Computed values

We ran HSE06 on r²SCAN geometries on the nitrogen recoil atom in boron nitride (BN) (hexagonal BN structure, bonded to 3 B, 192-atom cell at 0 K, at r2SCAN+rVV10's lattice, kicked about 3° off [11-20], 33° from pointing at a bonded neighbour, on a line that passes 0.1 Å from the N atom 2.5 Å ahead, one trajectory after a recoil of 32.6 eV) (remark: not checked against measurements) and found that its excess energy of the relaxed damaged cell over the undamaged cell is 10.32 eV.

When the reaction O-WF5* + AcOH → O-WF4(OAc)* + HF (co-reactant's ligand exchange; following O-H* + WF6 → O-WF5* + HF; the grafted W is bonded to one O of the surface) on α-cristobalite SiO2(101) with a single-silanol density of 4.9 nm⁻² (simulation cell of area 1.63 nm²) is calculated with rev-vdW-DF2//r²SCAN+rVV10 (remark: r2SCAN+rVV10 missed its lab check on barriers; a lower path may exist), the energy barrier relative to the adsorbed reactants is 1.08 eV, the transition-state energy relative to the separated reactants is 0.18 eV, the E_a,rev (from adsorbed products) is 0.47 eV and the largest energy rise from any state to any later state along the reaction coordinate, including product desorption is 1.10 eV.

We ran PBE0-D3(BJ) on the gas-phase reaction [RhCl(PF3)2]2 → 2 RhCl(PF3)2 (remark: not checked against measurements) and found that its dissociation enthalpy at 298 K is 241.5 kJ/mol and its entropy of reaction at 298 K and 1 bar is 222 J/(mol K).

We ran HISS on V_N near the interfaces of Si3N4 on polar-terminated Al0.25Ga0.75N (1.5 Å into the amorphous Si3N4 from interface 1, the metal face, (0001), of Al0.25Ga0.75N against Si3N4, total charge +1, reaction: the N vacancy + H2 → 2 H on its cations) (remark: one path at one site in one model; the bonds that change differ from those named; not checked against measurements) and found that its forward barrier height is 0.74 eV, its reverse energy barrier is 1.09 eV and its energy of the final state relative to the initial state is -0.34 eV.

We ran HISS on the In_Si substitutional defect near the amorphous SiO2–amorphous InGaZnO4 interface, model 2 (1.6 Å from interface 1 in a-SiO2, coordinated by 4 O) (remark: one site in one model; shallow levels aren't counted) and found that its thermodynamically stable charge state for all Fermi levels in the gap of amorphous InGaZnO4 is -1 e.

When an N vacancy near the interface of SiO2 on Si3N4 (model 2) (2.2 Å into the amorphous Si3N4 from interface 2, at a site bonded to 3 Si) is calculated with HSE06 (remark: one site in one model; a metastable level; the glass itself may hold the carrier; the defect moves or rebonds away from this site; this method missed its lab check), the -2/-3 CTL referenced to the VBM of amorphous Si3N4 is 4.02 eV, the trap level (-2/-3) below E_C of a-Si3N4 is 0.42 eV, the -2/-3 CTL referenced to the VBM of amorphous SiO2 is 6.64 eV and the trap level (-2/-3) below E_C of a-SiO2 is 0.83 eV.

When the reaction Cu(hfac)(cod)* → Cu(CF3C(O)CC(CF3)O)(cod)* + H* on Al-terminated θ-CuAl2(001) precovered with 15.9 Al per nm² (1.83 nm² cell, cod: 1,5-cyclooctadiene, hfac: hexafluoroacetylacetonate) is calculated with r²SCAN+rVV10//rev-vdW-DF2 (remark: the same calculation in rev-vdW-DF2 missed its lab check on clean surfaces' barriers; the surface itself rearranges), the E_TS − E_IS, with the adsorbed reactant as initial state is 2.54 eV and the E_a,app (from the gas-phase reactant) is -0.54 eV.

We ran PBEsol on a C interstitial defect in C-type yttria (at the lowest point of the migration energy curve) (remark: a rival form or path lies close; not checked against measurements) and found that its P_min (q = -2, E_F at VBM), lowest principal value of the elastic dipole tensor P_ij (P > 0 for expansion) is 5.0 eV, its median eigenvalue of P_ij for q = -2 and E_F = E_v (positive = lattice expansion) is 7.7 eV and its P_max(q = -2, E_F = E_VBM), largest eigenvalue of the elastic dipole tensor (positive = expansion) is 19.7 eV.

We ran binary-encounter-Bethe (BEB) theory on G0W0 levels//ωB97X-D3(BJ) on gaseous InMe(hfac) (name: (hexafluoroacetylacetonato)(methyl)indium) (remark: not checked against measurements) and found that its Maxwellian-averaged ionization rate coefficient at an electron temperature of 2 eV is 4.8e-16 m³/s, its Maxwellian-averaged ionization rate coefficient at an electron temperature of 3 eV is 3.5e-15 m³/s, its Maxwellian-averaged ionization rate coefficient at an electron temperature of 5 eV is 2.3e-14 m³/s and its Maxwellian-averaged ionization rate coefficient at an electron temperature of 10 eV is 1.4e-13 m³/s.

When a Si atom (in SiH3; bonded to 3 H, and to Cl of the surface) of reacted Si2H6 (split into ClH3Si (with Cl from the slab, with no bond to the surface) and SiH3 (on Ge)) on (2×1)-reconstructed Si0.5Ge0.5(100) with each dimer atom capped by a single Cl (adsorbate coverage of 0.82 per nm²) is calculated with r²SCAN ΔSCF on r²SCAN+rVV10 geometries (remark: not checked against measurements; one random arrangement of the alloy; other products may be lower), the Si 2p3/2 BE shift (reference: Si attached to Si and 3 H in Si2H6 vapor) is 0.29 eV, the initial-state Si 2p3/2 binding energy shift with respect to Si bound to 3 H and another Si in gaseous Si2H6 is 1.27 eV and the final-state contribution to the Si 2p3/2 core-level shift relative to Si bonded to 3 H and Si in gas-phase Si2H6 is -0.98 eV.

When Al on Ge's site next to Bi on Ge's site in diamond-cubic Ge in Fd-3m (at the measured lattice, charge 0, C3v symmetry) is calculated with r2SCAN, the Al–Ge separation averaged over 3 neighbours of the defect's aluminum atom (64-site supercell, single-k-point sampling) is 2.412 Å and the net μ_spin is 0 μB.

When an intermediate complex in the ligand exchange CrO2Cl2 + AlH(CH3)2 → CrH(O)2Cl + Al(CH3)2Cl in the gas phase (singlet state, old and new bonds both present) is calculated with ωB97X-D3(BJ), the Al–Cl separation for the bond created by the reaction is 2.22 Å and the bond order (Mayer) of the Al–Cl bond formed on going from reactants to products is 0.71.

When Al-site Ca next to Al-site B in wurtzite aluminum nitride in P6_3mc (charge -1, atom: N with 1 B at 1.45 Å, 2 Al at 1.87 Å and 1 Ca at 2.24 Å, 1.5 Å from the defect) is calculated with PBEsol ΔSCF on r²SCAN geometries (remark: such values missed their lab check), the ΔE_B(N 1s) relative to the perfect crystal is -0.66 eV.

We ran r²SCAN+rVV10 on single Nb atom on freestanding 1T-SnS2 monolayer with one S vacancy in the top S layer (adsorbed state for incidence from below) and found that its Bader charge of Nb is 1.50 e, its Hirshfeld magnetic moment of Nb is 0.64 μB, its spin moment of the whole cell (N↑ − N↓) is 1 μB, its distance of closest approach between Nb and S atoms is 2.29 Å and its distance of closest approach between Nb and Sn atoms is 2.75 Å.

We ran r²SCAN+rVV10 on the reaction Hf-O + NH3 → Hf-NH2 + H-O of one molecule with one Hf-O bond in non-crystalline HfAl2O5 (for one 3.89 Å bond chosen for a low-energy transition state, attacked Hf bonded to 6 O, leaving O bonded to 1 Al and 2 Hf at 64°, 67° and 134° to that bond) (remark: a learned potential made the glass; other bonds change too; the attacked bond doesn't fully break; a higher saddle may lie on the way; counted from a lower form of the glass) and found that its zero-point energy correction to the transition-state energy relative to the free gas and the empty glass is 0.01 eV.

We ran HSE06 on Mn on Zr's site in monoclinic ZrO2 in P21/c (net spin 1 μB at charge +2 and 2 μB at charge +1) (remark: the spin is unsure; may be a broken-symmetry spin state; such values missed their lab check) and found that its Franck–Condon energy E_FC in final charge state +2, from the ground-state geometry of initial charge state +1 is 0.92 eV, its S (q = +2, from the q = +1 geometry) is 23, its effective phonon frequency ħΩ for charge state +2 in the +2/+1 configuration coordinate diagram is 32 meV, its Franck–Condon energy E_FC in final charge state +1, from the ground-state geometry of initial charge state +2 is 1.01 eV, its S (q = +1, from the q = +2 geometry) is 23 and its effective phonon frequency ħΩ for charge state +1 in the +2/+1 configuration coordinate diagram is 38 meV.